DFT results

CaMn(BO$_3$)$_2$ (space group R$\bar{3}$, No. 148)
functional: r²SCAN+U
rms displacement at 298 K (Ca, c): 0.073 Å
rms displacement at 298 K (Ca, perpendicular to c): 0.083 Å
rms displacement at 298 K (Mn, c): 0.065 Å
rms displacement at 298 K (Mn, perpendicular to c): 0.053 Å
rms displacement at 298 K (B, c): 0.077 Å
rms displacement at 298 K (B, perpendicular to c): 0.064 Å

K$_2$Be(C$_2$O$_4$)$_2$ (space group Pnma, No. 62)
functional: r2SCAN
isochoric specific heat at 298 K: 0.856 J/(g K)

Ca$_2$SiS$_4$ (space group Pnma, No. 62), positive charge carriers (holes)
functional: r²SCAN with spin–orbit coupling
Seebeck coefficient at 600 K (doping 1e+18 per cm³): 681 μV/K
Seebeck coefficient at 600 K (doping 1e+19 per cm³): 483 μV/K
Seebeck coefficient at 600 K (doping 1e+20 per cm³): 286 μV/K
Seebeck coefficient at 600 K (doping 1e+21 per cm³): 109 μV/K

Na$_2$SeO$_4$ (space group Fddd, No. 70)
functional: r2SCAN
energy above hull: 0.0 meV/atom
cohesive energy: 3.78 eV/atom
density: 3.25 g/cm³
lab value: density 3.21 g/cm³ (orthorhombic)